Computed values

AM05 predicts that monoclinic CaBaH2O2At2 in Cm has an electron effective mass of 0.27 m_e.
DFT (LDA) predicts that InGaBP3 in Cm has an electron effective mass of 0.34 m_e.
vdW-DF2 gives orthorhombic magnesium titanate (MgTiO3) in Cmc21 (remark: doubtful) an electron effective mass of 2.15 m_e.
DFT-PBEsol predicts that monoclinic Zn3MgSe2Te2 in C2 has an electron effective mass of 0.11 m_e.
SG4 predicts that tetragonal Li2RbCsSe2 in P4mm has an electron effective mass of 0.26 m_e.
r2SCAN+D3(BJ)-ATM gives Ba3Lu2Se6 in I4/mmm an electron effective mass of 0.84 m_e.
HISS+SOC predicts that AgCuSc2Se4 in I-42m has an electron effective mass of 1.25 m_e.
TM gives Ca2PtSe in P4/mmm an electron effective mass of 0.16 m_e.
DFT-PBEsol gives monoclinic Pb2HgBr4 in C2/m an electron effective mass of 0.20 m_e.
DFT (LDA) gives tetragonal Au2Sc2Sr3O5Se2 in I4/mmm an electron effective mass of 0.25 m_e.
DFT-PBEsol gives FrTl2TaO4 in I-42m an electron effective mass of 0.43 m_e.
DFT-r2SCAN predicts that Y2W2Se9 in P-1 has an electron effective mass of 1.14 m_e.